Simulation summary

compound & symmetry & case & functional & remark & result \\
\hline
HCN* ⟶ CH* + N* on a 2.0 nm⁻² N-precovered, Si-terminated NbSi₂(101̄2) surface & - & supercell area of 1.53 nm² & RPBE//rev-vdW-DF2 & not checked against measurements; the surface itself rearranges; the search may have missed a lower arrangement of the layer & reaction energy (each species adsorbed separately) -0.74 eV \\
amorphous In-Zn oxide (In:Zn = 2:1) & - & In atom (bonded to 5 O; 3.73 Å from the defect) at interstitial H (charge +1; as a hydroxyl; nearest metals In at 2.6 Å, In at 2.7 Å, In at 3.0 Å, In at 3.1 Å and In at 3.1 Å) & LAK on r²SCAN geometries & such values missed their lab check, which had only other elements; a learned potential made the glass; includes a lasting rearrangement of the glass & quadrupole coupling C_Q of ¹¹⁵In 331 MHz \\
beta-gallium oxide & - & nearest-neighbor Hᵢ–Oᵢ pair, spin state with total moment 1 μB for defect charge 0 and 0 μB for defect charge -1, metastable form of the defect at charge -1 & HSE06 + one-dimensional multiphonon theory & one charge is never the lowest (negative U); the host also self-traps holes; from an extrapolated curve; other routes probably dominate; such values missed their lab check badly, and real capture can be far faster & direct multiphonon capture cross-section at 300 K (hole capture at charge -1) 8e-16 cm²; direct multiphonon capture cross-section at 150 K (hole capture at charge -1) 8.4e-16 cm²; direct multiphonon capture cross-section at 450 K (hole capture at charge -1) 1e-15 cm²; direct multiphonon capture coefficient at 300 K (hole capture at charge -1) 4.8e-09 cm³/s; activation energy of the capture cross-section near 300 K (hole capture at charge -1) 0.01 eV \\
adsorbate-free Cu(111) & - & C atom (in CO; bonded to O, and to 3 Cu of the surface) of the adsorbed product of the step CoCp(CO)2 → Co(C5H5)(CO)* + CO*, adsorption density 1.14 nm⁻² & PBEsol ΔSCF on r²SCAN+rVV10 geometries & not checked against measurements; not fully relaxed in its magnetic state; the product may have lower forms & core-level C 1s binding-energy shift (relative to C bonded to O and Co in gaseous CoCp(CO)2, after adding the adsorbate-free surface's work function) -2.15 eV \\
ZrSi2 & Cmcm & S migration by the interstitial mechanism, at rest S takes a site of Si and pushes that atom out, in the fastest direction, along [100], under 1 bar of S2, as if the solution stayed dilute and no compound formed & RPBE + harmonic transition-state theory on rescaled r²SCAN geometries and vibrations & not checked against measurements; one saddle of the network is mostly a move of host atoms, with an assumed prefactor & log10 of the permeability in atoms/(m s) (100 °C) -33.5; log10 of the permeability in atoms/(m s) (400 °C) -10.8; log10 of the permeability in atoms/(m s) (800 °C) -0.2 \\
c-boron nitride & - & nearest-neighbor Be_{B}–V_{B} pair, charge-state-specific ground-state geometry & r2SCAN & the spin is unsure; not checked against measurements & lowest principal value of the elastic dipole (positive if it expands the crystal) (charge 0) 5.1 eV; middle principal value of the elastic dipole (positive if it expands the crystal) (charge 0) 13.4 eV; highest principal value of the elastic dipole (positive if it expands the crystal) (charge 0) 13.7 eV \\
aminated monoclinic HfO2(001), with 3.8 bridging NH2 and 3.8 bridging OH per nm², then modified (NH2 replaced by Cl: 0.9 per nm²) & - & recoil ejection of HfCl from the surface, COM kick to HfCl along the outward normal, 5 Hf-O bonds to slab, group's Hf at depth 2.54 Å from topmost atom, A_cell = 1.06 nm², T = 0 K & r2SCAN & not checked against measurements & frozen-atom removal energy (to take neutral HfCl far away with every atom frozen) 20.19 eV \\
monoclinic zirconia & No. 14 & nearest-neighbor C_{O}–N_{O} pair, charge state +3, at the O site coordinated by 3 Zr at 2.05–2.16 Å & r2SCAN & - & Bader charge of Zr (one atom 2.2 Å from the defect's centre) 2.58 e; Bader charge of O (one atom 2.5 Å from the defect's centre) -1.32 e; Bader charge of Zr (one atom 2.6 Å from the defect's centre) 2.61 e; Bader charge of O (one atom 2.6 Å from the defect's centre) -1.34 e; Bader charge of O (mean over 2 atoms 2.7 Å from the defect's centre) -1.31 e; Bader charge of O (one atom 2.8 Å from the defect's centre) -1.36 e \\
bare rutile TiO2(110) & - & ordered monolayer of the amine C6H7N (R-NH2 → RNH2*, R = phenyl), 2.61 molecules per nm², 1 per cell & rev-vdW-DF2 & this kind of calculation missed its lab check; sensitive to the slab's thickness & monolayer thickness (from the uncoated surface's top atom to the molecules', not counting H) 3.2 Å \\
beta-silicon nitride & No. 176 & Cd_{Si} center, charge 0, spin 1, about Cs symmetry, nucleus: N with 2 Si at 1.73 Å and 1 Cd at 2.10 Å, with the most spin & HSE06 & - & principal ¹⁴N hyperfine value (smallest in size) -4.76 MHz; principal ¹⁴N hyperfine value (middle in size) -5.28 MHz; principal ¹⁴N hyperfine value (largest in size) 49.0 MHz; core-polarization part of the isotropic ¹⁴N hyperfine coupling -18.0 MHz \\
amorphous 1:4:1 indium-gallium-zinc oxide & - & Zn atom (bonded to 4 O; 3.61 Å from the defect) at interstitial H (charge +1; as a hydroxyl; nearest metals Ga at 2.3 Å, In at 2.8 Å, Ga at 3.0 Å, Zn at 3.1 Å and Ga at 3.2 Å) & LAK on r²SCAN geometries & such values missed their lab check; a learned potential made the glass; includes a lasting rearrangement of the glass; the sign means little, as η is near 1 & quadrupole coupling C_Q of ⁶⁷Zn -14.9 MHz \\
WFCl₃ + Cl⁺ + 2e⁻ channel in the electron ionization of gas-phase WFCl₄ & - & - & CCSD(T)//ωB97X-D3(BJ) & not checked against measurements & thermochemical threshold energy at 0 K 15.92 eV \\
AlH(CH₃)₂* → AlH(CH₃)* + CH₃* step on a mixed Al/Ir-terminated IrAl(110) slab carrying 2.9 co-adsorbed CH₂CHCH₂ per nm² & - & supercell area of 1.02 nm² & harmonic transition-state theory on rev-vdW-DF2 & this method missed its lab check on clean surfaces' barriers; a bond is so stretched that an adsorbate may be little more than its pieces; the barrier may be far too high, as the path may not begin at the reactant's lowest pose & log10 of the backward rate constant in s⁻¹ (300 °C, per site at unit coverages) 0.1 \\
oxygen interstitial close to the amorphous Al₂O₃/amorphous InGaZnO₄ interface & - & d = 0.5 Å into a-InGaZnO₄ (interface 2), coordination 1 O + 1 Zn for charge +2 and 1 Al + 2 In + 1 Zn for charge -2 & r2SCAN & one site in one model; a metastable level in HSE06; the glass itself may hold the carrier; includes a wider rearrangement of the stack; not converged with the cell's size; its depth differs with its charge; the same calculation in HSE06 missed its lab check & transition level above valence band of amorphous InGaZnO4 (-1/-2) 0.39 eV \\
gaseous As(vinyl) & - & name: vinylarsenic & G0W0@ωB97X-D3(BJ)//ωB97X-D3(BJ) & not checked against measurements & binding energy of occupied level 1 (counted from the highest, with levels of like energy grouped) 8.4 eV; binding energy of occupied level 2 (counted from the highest, with levels of like energy grouped) 8.9 eV; binding energy of occupied level 3 (counted from the highest, with levels of like energy grouped) 10.7 eV; binding energy of occupied level 4 (counted from the highest, with levels of like energy grouped) 10.7 eV; binding energy of occupied level 5 (counted from the highest, with levels of like energy grouped) 11.3 eV; binding energy of occupied level 6 (counted from the highest, with levels of like energy grouped) 11.3 eV \\
bare Au(111) & - & ordered monolayer of the alkyne C6H10 (R-C≡CH → RCC* + ½ H2, R = butyl), 5.49 molecules per nm², 2 per cell & r²SCAN+rVV10 on rev-vdW-DF2 geometries & this kind of calculation missed its lab check; such changes were mostly too negative; without the herringbone reconstruction & change in work function on coating -2.24 eV \\
aqueous-phase conversion of [VO(C₆H₇O₇)(OH)(H₂O)]⁺ to [VO(C₆H₆O₇)(OH)(H₂O)] with release of H⁺ & - & ligand, in any protonation state: citrate & PBE0-D3(BJ)/SMD//B3LYP-D4 with 12 explicit outer waters & the same calculation in ωB97M-V/SMD missed its lab check; the method's mean absolute error on like measurements is 2.2 log units & pKa at 25 °C -2.3 \\
IGZO & No. 10 & nearest-neighbor V_{O}–V_{O} pair, Ga and Zn ordered in rows, charge +1, spin 1/2, on the O site with 3 In and 1 Zn at a mean 2.12 Å and the O site with 3 In and 1 Zn at a mean 2.12 Å, about C2h symmetry, nucleus: O with 1 Ga at 1.94 Å and 3 In at 2.19 to 2.24 Å, 2.19 Å from the atom with the most spin, mean of 4 alike & r²SCAN on HSE06 geometries & this charge is never the stable one & quadrupole coupling eQVzz/h of ¹⁷O -1.48 MHz; net spin on the atom (in its Voronoi cell) 0.020 electrons \\
reaction AlH3(N(CH3)3)* → AlH2(N(CH3)3)* + H* on Al-terminated RuAl(100) precovered with 7.4 CO per nm² & - & supercell area of 1.07 nm² & RPBE//rev-vdW-DF2 & - & activation barrier from the adsorbed reactant 1.23 eV; energy of the transition state relative to the gas-phase reactant 0.30 eV; energy of the transition state less that on the clean surface, both relative to the gas 0.74 eV \\
reaction Mo((CH3)3CN)2(N(CH3)2)2* + H* → Mo((CH3)3CN)2(N(CH3)2)* + HN(CH3)2* on Si-terminated Mo5Si3(110) & - & - & harmonic transition-state theory on r²SCAN+rVV10//rev-vdW-DF2 & the same calculation in rev-vdW-DF2 missed its lab check on barriers; the saddle is only one stage's, and another may be higher; DFT didn't follow the whole path & log10 of the forward rate constant in s⁻¹ (200 °C, per site at unit coverages) -3.9; log10 of the forward rate constant in s⁻¹ (300 °C, per site at unit coverages) -0.9; log10 of the forward rate constant in s⁻¹ (400 °C, per site at unit coverages) 1.3; log10 of the backward rate constant in s⁻¹ (300 °C, per site at unit coverages) -4.3 \\
gallium antimonide & - & Hᵢ center, charge +1, atom: Ga with 1 H at 1.81 Å and 3 Sb at 2.62 Å, 1.8 Å from the defect & r²SCAN ΔSCF & such values missed their lab check, which had only other elements; one k-point can split like atoms by about 0.3 eV; less sure, as charge may have moved towards the hole & core-level Ga 2p binding-energy shift (relative to the perfect crystal) 0.58 eV; final-state (screening) part of the Ga 2p shift (relative to the perfect crystal) 0.00 eV \\
molybdenum disilicide & - & step running along the [11̄0] direction on the (110) facet, C11b structure, unreconstructed single-layer step on the vicinal (3 3 2̄) surface, 11.7 Å terraces, second-lowest-energy edge termination (PBEsol, midway chemical potentials), least-coordinated atom Si with 5 neighbours, stoichiometric & PBEsol & - & lowering of the step energy by relaxation (per period) 200 meV; number of missing neighbours per period (within 3.13 Å, beyond the terraces') 4; step period 4.51 Å; step height 2.26 Å \\
HZO & No. 4 & Feᵢ center, ordered alloy & DD-RSH-CAM & a lower state may be missing; less sure for a partly filled d or f shell; this method missed its lab check & transition level above valence band (+4/+3) 0.60 eV; transition level below conduction band (+4/+3) 6.13 eV; transition level above valence band (+3/+2) 3.24 eV; transition level below conduction band (+3/+2) 3.48 eV; transition level above valence band (+2/+1) 4.70 eV; transition level below conduction band (+2/+1) 2.02 eV \\
2H-phase MoS₂ (P63/mmc) with 4.17% Tc-for-Mo substitution (dopant concentration 7.7×10²⁰ cm⁻³) & - & bulk layered material, dopants in the neutral charge state, periodically repeated, pristine-host r2SCAN+rVV10 cell, C2v (mm2) point symmetry at the dopant site, without SOC & r²SCAN on r²SCAN+rVV10 geometries & not checked against measurements; another form is close in energy, and other methods may prefer it; one dopant per cell can't show mixed charge states & number of free carriers per dopant in the host's bands 0.00 \\